Simulation summary

Within r2SCAN with HSE06 band edges, a film of Sn on InAlP₂(110) (remark: this method failed a lab check: a barrier's change between two contacts on one III–V crystal; this method failed a lab check: a barrier's change between two nitrides or other such compounds on Si or Ge) is found to have an electron barrier height of 1.10 eV and a hole barrier height of 1.13 eV.
the junction between Zn₀.₁₈₇₅Mg₀.₈₁₂₅Te and MgTe, (001) orientation, at the in-plane lattice constant of CdTe was studied in HSE06 with spin–orbit coupling, where its conduction band offset ΔE_c (positive if lower in Zn₀.₁₈₇₅Mg₀.₈₁₂₅Te) equals 0.143 eV, its valence band offset ΔE_v (positive if lower in MgTe) equals 0.179 eV, its computed band gap of Zn₀.₁₈₇₅Mg₀.₈₁₂₅Te equals 2.613 eV and its computed band gap of MgTe equals 2.935 eV.
Within r2SCAN+rVV10 with HSE06 band edges, R-3m YOF(0001) on Pbam Ca2SnO4(010) is found to have a valence band offset ΔE_v (positive if lower in Ca₂SnO₄) of -0.07 eV and a conduction band offset ΔE_c (positive if lower in Ca₂SnO₄) of 2.11 eV.
Within r2SCAN+rVV10, LaPd₃(100) (Pm3̄m) on a MoO₃(100) (Pnma) substrate is found to have a minimum atom–atom distance between film and substrate of 2.07 angstrom and an interface dipole of -3.56 eV.
V₅Si₃(110) (I4/mcm) on a GeS(100) (Pnma) substrate was studied in r2SCAN+rVV10, where its minimum atom–atom distance between film and substrate equals 2.33 angstrom and its interface dipole equals -0.37 eV.
Within r2SCAN+rVV10 with HSE06 band edges, Pm-3m YZn(111) on R-3 ZnTiO3(0001) (remark: this method failed a lab check: a barrier's change between two metals on one substrate) is found to have an electron barrier height of 0.58 eV and a hole barrier height of 4.18 eV.
P42/mnm MoO2(001) on Pnma GeS(001) was studied in r2SCAN+rVV10 with HSE06 band edges (remark: this method failed a lab check: a barrier's change between two metals on one substrate), where its electron barrier height equals 1.36 eV and its hole barrier height equals 0.32 eV.
Within r2SCAN+rVV10, HfRu(111) (Pm3̄m) on a BaAgP(0001) (P6₃/mmc) substrate is found to have a minimum atom–atom distance between film and substrate of 2.44 angstrom and an interface dipole of 2.79 eV.
Within r2SCAN+rVV10, Pt3Sn(111) on BaO(001) (rock salt structure) (remark: this method failed a lab check: a work of adhesion's change between two substrates) is found to have a W_sep of 1.01 J m⁻², an interfacial work of adhesion (bounded above by 2γ of the metal) of 1.01 J m⁻² and a contact angle θ of 114 deg.
Within r2SCAN+rVV10, Al₂O₃(100) (C2/m) on a Cu(100) (Fm3̄m) substrate (remark: an idealized interface; this method failed its lab check) is found to have a high-frequency (clamped-ion) inverse interface capacitance of 0.6 m²/F and an EOT adder in the frozen-ion approximation of 0.2 angstrom.
a crystalline Ru₃Sc gate on a-Al₂O₃, with 2 interfacial O atoms per nm² was studied in r2SCAN (remark: a learned potential made the glass; this method failed its lab check), where its effective work function of the metal on the dielectric equals 4.217 eV.
Within r2SCAN+rVV10 with HSE06 band edges, BaPd(010) (Cmcm) deposited on LaYO₃(100) (Pnma) (remark: this method failed a lab check: a barrier's change between two metals on one substrate) is found to have an electron barrier height of 2.17 eV and a hole barrier height of 4.18 eV.
Within HSE06, the MgGeAs₂(110) (I4̄2d)/InGaP₂(112) (P4̄m2) [zincblende (110)] heterojunction (remark: not checked against measurements) is found to have a valence band offset ΔE_v (positive if lower in InGaP₂) of 0.07 eV and a conduction band offset ΔE_c (positive if lower in InGaP₂) of -0.20 eV.
VCoSi on SiGe(001) was studied in r2SCAN with HSE06 band edges (remark: this method failed its lab check), where its electron barrier height equals 0.71 eV and its hole barrier height equals 0.33 eV.
Within r2SCAN+rVV10, SrPd₂(111) (Fd3̄m) on a Bi₄Se₃(0001) (R3̄m) substrate is found to have a W_sep of 1.57 J m⁻², a minimum atom–atom distance between film and substrate of 2.71 angstrom and a contact potential of -1.58 eV.
Within r2SCAN with hybrid band edges, an a-Zr₀.₆Lu₀.₄O₁.₅₄N₀.₁₇/4H-SiC stack (remark: a learned potential made the glass) is found to have a valence-edge offset (barrier for holes from 4H-SiC into Zr₀.₆Lu₀.₄O₁.₅₄N₀.₁₇) of 1.602 eV.